{"compound": "Nd1 Pd2 Sn2", "space_group": "I4/mmm, tetragonal", "system": "-3% strain applied along the [100] axis", "method": "PBEsol+SOC", "largest local magnetic moment (spin contribution) [Bohr magnetons]": 3.127, "maximum magnitude of the site-projected orbital moment [Bohr magnetons]": 2.226}
{"compound": "F5 Fe1 Rb2", "space_group": "P4/mmm, tetragonal", "method": "HSE06 hybrid DFT", "largest local magnetic moment (spin contribution) [Bohr magnetons]": 4.315, "experiment": "F5 Fe1 Rb2 (Pnma): ordered moment = 3.4 μB (for Fe, extrapolated to low temperature, non-collinear, neutron diffraction)"}